According to DFT (r2SCAN), diffusion of the F interstitial or interstitialcy in bulk WC-type TaN (remark: not checked against measurements) has an E_m of 3.85 eV. At the LAK on r2SCAN geometries level, an H atom (neighbours Zn at 1.61 Å (which has 3 O), Zn at 1.80 Å (4 O); nearest O at 2.60 and 2.74 Å) at an O vacancy with one H 2.5 Å away (charge -1; as H on metal; the missing O was bonded to 1 Ga and 2 Zn; the metals nearest to the vacant site are Zn at 1.3 Å, Ga at 1.7 Å, Ga at 2.8 Å, Zn at 2.9 Å and Zn at 3.4 Å) in non-crystalline In–Ga–Zn oxide with [In]:[Ga]:[Zn] = 1:3:6 (remark: such values missed their lab check, which had only other elements; a learned potential made the glass; metals trap two of the electrons, and in HSE06 such forms are almost never as stable as charge +1) shows a C_Q (e²qQ/h) of ²H of 0.052 MHz and an EFG asymmetry parameter η of 0.72. At the r2SCAN+rVV10 level, the etch step HCl(g) → Cl (on 1 Al) + H (on 1 O), with the surface's O-Al and O-Al parted (HCl splitting its H-Cl bond, starting over Al and O) on amorphous Al2O3 with 7.2 F per nm² (1.11 nm² cell) (remark: a surface atom is also pulled from its site; one patch of a glass that a learned potential made; the surface is metastable, as it has a lower form) shows a change in zero-point energy from the separated reactants to the product of 0.13 eV. At the PBE0-D3(BJ) on r2SCAN+rVV10 geometries level, the reaction S-S + CH3OH → S-OCH3 + H-S of one molecule with one S-S bond in amorphous GeS2 (at one 2.06 Å bond picked for a low product, with the attacked S bonded to 1 S and 1 Ge, and the leaving S to 1 S and 1 Ge at an angle of 95° to the bond) (remark: a learned potential made the glass) shows a calculated E_g (Γ point, unreacted cell without the molecule) of 3.00 eV, a calculated E_g (supercell, Γ, pre-reaction complex) of 3.08 eV and a calculated zone-centre energy gap of the cell at the product geometry of 3.09 eV. At the LAK on r2SCAN geometries level, an O atom (bonded to 1 In, 1 Ga and 2 Zn; 3.41 Å from the defect) at interstitial H (charge +1; as a hydroxyl; nearest metals In at 2.6 Å, In at 2.7 Å, In at 2.8 Å, In at 2.9 Å and Ga at 3.1 Å) in non-crystalline In–Ga–Zn oxide with [In]:[Ga]:[Zn] = 4:2:3 (remark: such values missed their lab check; a learned potential made the glass) shows a ¹⁷O quadrupolar coupling constant C_Q of -1.59 MHz. At the r2SCAN+rVV10 level, a single W adatom on Ta(110) with Mg in a quarter of its top layer (remark: this method missed its lab check on metal adatoms; the adatom is metastable, as it's lower once it enters or rearranges the surface; the added element's arrangement is assumed) shows an adsorption energy relative to the free atom (negative = bound) of -6.255 eV. At the hybrid DFT (HSE06) level, substitutional Mg on the Al site paired with an Al vacancy in AlN (charge 0, spin 1, about Cs symmetry, nucleus: N with 3 Al at 1.88 to 1.90 Å, 3.56 Å from the atom with the most spin, mean of 2 alike) (remark: the ground state is unsure; may be spin-contaminated) shows a N_p↑ − N_p↓ in the atom's PAW sphere of 0.523 electrons. According to hybrid DFT (HSE06), substitutional S on the O site in rutile SnO2 (space group P4_2/mnm) (total magnetic moment 1 μB for q = +1 and 0 μB for q = 0) (remark: one charge is never the lowest (negative U); such values missed their lab check) has a PL FWHM (0 K, electron capture, initial charge +1) of 0.44 eV. At the RPBE//rev-vdW-DF2 level, the dissociation of adsorbed H2O into adsorbed OH and H on Ru(0001) with 1.9 preadsorbed Cp ligands per nm² (lateral cell area: 1.59 nm²) (remark: not checked against measurements) shows an energy of reaction with all species adsorbed separately of -0.34 eV. According to LAK on r2SCAN geometries, a Ga atom (neighbours O at 1.88, 1.90, 1.94 and 2.34 Å; nearest metal Zn at 2.84 Å; 1.65 Å from the defect) with the most spin in its sphere at an O vacancy (charge +1; the missing O was bonded to 2 Ga and 1 Zn; nearest metals Ga at 1.7 Å, Zn at 1.7 Å, Ga at 2.9 Å, Ga at 3.1 Å and Ga at 3.3 Å) in amorphous In-Ga-Zn oxide (In:Ga:Zn = 1:4:1) (remark: not checked against measurements; a learned potential made the glass; the isotropic part lacks core polarization; this form is never the stable one in HSE06) has a Fermi contact term of the ⁶⁹Ga nucleus of 2459 MHz, a smallest-magnitude principal component of the ⁶⁹Ga HFC tensor of 2395 MHz, an intermediate-magnitude ⁶⁹Ga A-tensor principal component of 2399 MHz and a largest-magnitude principal value of the ⁶⁹Ga hyperfine tensor of 2582 MHz. At the DD-r2SCAN level, substitutional Zr on the Y site in cubic Y2O3 (space group Ia-3) (Y sublattice position coordinated by 6 O atoms, mean separation 2.28 Å, total spin magnetization 1 μB (charge state 0), 0 μB (charge state -1), metastable state of the -1 defect) (remark: the host itself traps this carrier about as well) shows a (0/1-) acceptor level above the valence band of 6.28 eV and a (0/1-) acceptor level below the conduction band of 0.53 eV. At the PBEsol + Landauer transport level, NiAl (CsCl structure) Σ3 (111)[1-10] STGB containing W substituted for Al (1.76 solute atoms/nm²) (remark: the same calculation in r2SCAN missed its lab check on pure metals' clean boundaries; may not be converged) shows an additional specific resistance due to the solute of 0.668 fΩ m², a RA of 1.35 fΩ m², a mean probability of electron backscattering at the interface of 59.3 % and a Landauer conductance per unit cross-sectional area of 0.4406 ×10¹⁵ S/m². According to DFT (r2SCAN), an Rh atom dissolved interstitially in amorphous Y2Si2O7 (charge state +3, averaged over the lowest-energy site in each cell) (remark: this method missed its lab check; a learned potential made the glass) has a shortest Rh–X distance (X = any atom) of 1.98 Å. According to DFT (r2SCAN), Nb_Re at the (0001) I2 stacking fault in Re (space group P6_3/mmc) has a niobium Bader net charge at the nearest site to the fault plane of 1.18 e, a nearest-neighbour distance of Nb at the site closest to the fault plane of 2.785 Å, a Q_Bader(Nb), far from the fault of 1.18 e, a shortest bond length of Nb in the bulk-like region away from the fault of 2.797 Å and a relaxation volume at a bulk-like site far from the fault plane of 3.6 Å^3. According to DFT (r2SCAN), Au at the Mo(110)/TiN(001) coincidence interface (solute coverage 1 atom per 0.84 nm², 12:10 coincidence cell, 26.2° rotation, TiN strained -1.9% and -4.1%) (remark: not checked against measurements; an idealized interface, with no sites tried inside the TiN; the fracture surfaces are metastable) has a free-surface segregation energy, solute on the TiN fracture surface, referenced to a substitutional site in bulk molybdenum (negative if bound) of -0.49 eV. According to r2SCAN on HSE06 geometries, substitutional Ti on the Hf site paired with a H interstitial defect in HfZrO4 (space group Pc) (polar orthorhombic phase, Hf and Zr in alternate (001) planes, charge -2, spin 1/2, about C1 symmetry, nucleus: Ti with 7 O at 2.05 to 2.51 Å, part of the defect and with the most spin) has an integrated spin magnetization in the atom's Voronoi volume of 0.902 electrons. According to r2SCAN with a full core hole, an O atom (neighbours Ga at 1.86 Å (which has 4 O), Ga at 1.98 Å (5 O), In at 2.18 Å (6 O), In at 2.26 Å (5 O); 3.97 Å from the defect) at an O vacancy (charge 0; the missing O was bonded to 2 In and 1 Ga; nearest metals In at 1.7 Å, In at 1.9 Å, Ga at 2.6 Å, Ga at 3.1 Å and Ga at 3.4 Å) in non-crystalline In–Ga–Zn oxide with [In]:[Ga]:[Zn] = 3:2:1 (smeared by 1 eV, energy axis anchored to the peak position measured for ZnO) (remark: such values missed their lab check; a learned potential made the glass) has a rising-edge energy at 0.25 Mb in the O K-edge absorption spectrum of 532.74 eV, a centroid energy of the O K-edge absorption spectrum between 528 and 548 eV of 538.82 eV, an O K-edge NEXAFS peak position (1st of 3) of 534.9 eV, an O K-edge absorption peak energy (2nd of 3 peaks) of 539.0 eV and an energy position of peak 3 of 3 in the O K-edge absorption spectrum of 540.4 eV. According to r2SCAN ΔSCF on r2SCAN+rVV10 geometries, an F atom (bonded to C; F-C 1.37 Å; one of 3 alike) of intact adsorbed hexafluoroacetylacetone (enol) on fluorine-terminated m-HfO2(001) with a bridging F density of 7.6 nm⁻² (adsorption density 0.95 nm⁻²) (remark: not checked against measurements; one of several forms of this termination; the surface is metastable, as it has a lower form; at best metastable, as a reacted form is lower) has a core-level F 1s binding-energy shift (relative to F bonded to C in gaseous Hhfac, F-C 1.35 Å) of -1.42 eV, an initial-state part of the F 1s shift (relative to F bonded to C in gaseous Hhfac, F-C 1.35 Å) of -0.10 eV and a final-state (screening) part of the F 1s shift (relative to F bonded to C in gaseous Hhfac, F-C 1.35 Å) of -1.32 eV. According to r2SCAN on r2SCAN+rVV10 geometries, 2H-MoSe2 (P63/mmc) with Ge on 2.08% of the Se sites (6.7×10²⁰ cm⁻³) (bulk layered crystal, periodic array of neutral dopants, at the undoped r2SCAN+rVV10 lattice, no spin-orbit coupling) (remark: not checked against measurements) has a shift of the lowest split CBM level upon doping of -0.033 eV, a spectral weight carried by the lowest level arising from the conduction-band-edge splitting of 39 %, a conduction band edge shift ΔE_c on doping (second-lowest split level) of 0.038 eV and a spectral weight of the second-lowest level of the split conduction band edge of 48 %. At the optB86b-vdW level, a 5-layer stack of BN in Ab Bc Cb Ac Cb stacking (atomic planes listed from the bottom, A/B/C for anions and a/b/c for cations) (remark: not checked against measurements; this method probably binds layers somewhat too strongly) shows an interlayer binding energy per unit area per interface of 25.47 meV Å⁻². At the RPBE//rev-vdW-DF2 level, the CH2C(CH)NH* → CH2C(CH)N* + H* step on a θ-CuAl2(101) slab with mixed Al/Cu termination (remark: a pose that displaces a surface atom is lower) shows an activation energy (E_a) relative to the adsorbed reactant state of 1.34 eV. At the HSE06 on r2SCAN geometries level, an O atom (bonded to 4 In; 3.90 Å from the defect) at interstitial H (charge +1; as a hydroxyl; nearest metals In at 2.6 Å, In at 2.6 Å, In at 2.6 Å, In at 2.7 Å and In at 2.8 Å) in amorphous In2O3 (remark: such values missed their lab check; a learned potential made the glass) shows a ¹⁷O quadrupolar coupling constant C_Q of -2.14 MHz. At the optB88-vdW//rev-vdW-DF2 level, Si3H8 adsorbate on the Ni/Si-terminated NiSi(111) surface carrying 1.9 C2H5C5H4 per nm² (lateral cell area: 1.54 nm²) (remark: the same calculation in rev-vdW-DF2 missed its lab check on clean surfaces) shows an adsorption energy E_ads (negative = bound) of -0.63 eV. At the G0W0@ωB97X-D3(BJ)//ωB97X-D3(BJ) level, gaseous Hf(NMe2)2 (name: bis(dimethylamido)hafnium) (remark: not checked against measurements) shows an E_B of occupied level 13 (numbered from the HOMO, degenerate levels grouped) of 22.9 eV and an E_B of occupied level 14 (numbered from the HOMO, degenerate levels grouped) of 27.2 eV. According to ωB97X-D3(BJ), the transition state of the gas-phase reaction Hf(N(CH3)2)3Cp + Si(NH2)4 → Hf(N(CH3)2)2(NH2)Cp + Si(NH2)3(N(CH3)2) (singlet path, step 1 of 2; second reactant: a molecular model of an amino group; surface modeled: silicon nitride) has a Si–N distance (bond formed in the reaction) of 3.23 Å and a Si-N Mayer bond order (bond formed by the reaction) of 0.00. At the DFT (r2SCAN) level, bcc W Σ5 (310)[001] symmetrical tilt grain boundary with Cl impurity (area per solute atom of 0.79 nm²) (remark: only its sign was checked against measurements) shows an effect of solute on work of separation, per solute atom, Rice-Wang (positive = cohesion-enhancing, negative = embrittling), ground-state solute site on either fracture surface of -5.57 eV and a W_sep(segregated) − W_sep(clean), solute at the lowest-energy site on either fracture surface of -1.12 J/m2. At the rev-vdW-DF2 level, the Si/Ti-terminated (131) surface of C54-type TiSi2 containing one Ag-on-Ti point defect 4.6 Å deep (c > b > a cell setting) (remark: this method missed its lab check on pure metals) shows an E_f(Ag_Ti) with respect to solid Ag and Ti of 3.01 eV. According to r2SCAN molecular dynamics, one impact of a neutral 25 eV Ar atom on initially clean buckled-dimer Si(100)-p(2×2) with 16.9 F atoms added per nm² (θ = 0°, aim point 0.1 Å from the topmost Si atom, impact parameters 1.43 Å to F at 0.7 Å above the top and 1.53 Å to F at 0.7 Å above the top, T = 0 K, at peak force on the projectile) (remark: one trajectory, not a mean) has a force felt by the impacting particle of 41.0 eV/Å, a distance between the projectile and the nearest Si atom of 1.57 Å and a signed depth of the projectile from the uppermost host atom (positive downward) of -1.48 Å. According to HSE06 ΔSCF on r2SCAN+rVV10 geometries, a surface N atom (bonded to 2 Si, and to C of the adsorbate; 0.3 Å below the adsorbate-free surface's top heavy atom; one of 2 alike) beside reacted hexafluoroacetylacetone (enol) (split into C5HF6O2 (on N and Si) and H (on N)) on β-Si3N4 (0001) surface without adsorbates (adsorption density 0.67 nm⁻²) (remark: its lab check passed, but had no case like this; the surface is metastable, as it has a lower form; other products may be lower) has a binding energy E_b of the nitrogen 1s level with respect to the vacuum level of the surface without adsorbates (calibrated to one measured line) of 403.31 eV and a N 1s BE shift from the substrate signal of 0.65 eV. At the BEEF-vdW on rescaled rev-vdW-DF2 geometries level, subsurface interstitial N under the Al/Ru-terminated RuAl(110) surface (1.3 N atoms/nm², most stable site up to 2.15 Å deep) (remark: the same calculation in rev-vdW-DF2 missed its lab check on pure metals) shows an E_abs = E(host + N) − E(host) − [E(NH3, gas) − 3/2 E(H2, gas)] of 1.50 eV and a ΔE relative to on-surface N of 1.38 eV. According to rev-vdW-DF2, SiH3N(CH3)2 adsorbed on Si-terminated NbSi2(10-12) precovered with 9.1 Cl per nm² (1.53 nm² cell) (remark: this method missed its lab check on clean surfaces; the surface itself rearranges; an adsorbed state may be short-lived; it may split as it lands; the layer has a lower arrangement that the search missed; the search may have missed a lower arrangement of the layer; may include a further rebuilding of the surface; it binds differently on the clean surface) has a weakening of adsorption relative to the clean surface (positive if weaker) of 1.23 eV. At the LAK on r2SCAN geometries level, an O atom (bonded to 3 In and 1 Zn; 3.06 Å from the defect) at an O vacancy (charge 0; the missing O was bonded to 2 In and 2 Ga; nearest metals Ga at 1.6 Å, In at 1.8 Å, In at 2.5 Å, Ga at 2.8 Å and Zn at 2.9 Å) in amorphous In-Ga-Zn oxide (In:Ga:Zn = 2:3:1) (remark: such values missed their lab check; a learned potential made the glass) shows a ¹⁷O quadrupolar coupling constant C_Q of 2.70 MHz.